Computed values

r2SCAN+rVV10 predicts that P42/nmc tetragonal HfO2:N (3.12% of anion sites) with charge-compensating V_O (1.56% of O sites) (in-plane lattice fixed to that of the (001)-oriented polar phase under 0% biaxial strain, own lowest-energy orientation, Hf32O61N2 supercell) (remark: the tetragonal cell is distorted, and is tetragonal only on average) has a density of 10.481 g/cm³ and an effective polar phonon frequency of 259 cm-1.
r2SCAN+rVV10 predicts that barium and tungsten co-doped ZrO2, monoclinic P21/c polymorph, 3.12% and 3.12% of cation sites respectively (fully relaxed, single Zr30BaWO64 SQS) has a density of 6.012 g/cm³ and an effective polar phonon frequency of 333 cm-1.
rev-vdW-DF2 gives solid Ta(C2H6NO)(NMe2)4 (C2H6NO has SMILES CN(C)[O-]) (molecular crystal, space group Pca21, 8 formula units per primitive cell) a density of 1.703 g/cm³, a shortest lattice constant of 11.901 Å, a middle lattice constant of 16.112 Å and a longest lattice constant of 16.978 Å.
DFT (PBEsol) gives a random distribution of Pt on the Ni sublattice of nickel monoaluminide (Pm-3m) (25.0 defects per 100 lattice sites, i.e. 50% of the Ni sublattice) a density of 9.75 g/cm³ and a volume change from the perfect crystal with as many sites (uncertain by 0.5 points or more) of 12.3 %.
DFT (PBEsol) gives a random distribution of Ti on the Al sublattice of Al1 Ir1 (Pm-3m) (11.8 defects per 100 lattice sites, i.e. 24% of the Al sublattice) (remark: a cell changed shape, which a film might not allow) a density of 13.5 g/cm³ and a volume change from the perfect crystal with as many sites (uncertain by 0.5 points or more) of 2.9 %.
rev-vdW-DF2 predicts that solid Cr(C12H15N)(CO)3 (C12H15N has SMILES C=CCN1CC(C)c2ccccc21) (4 formula units per primitive cell of the P21/c molecular crystal) has a density of 1.463 g/cm³ and a lattice constant along the unique axis of 9.437 Å.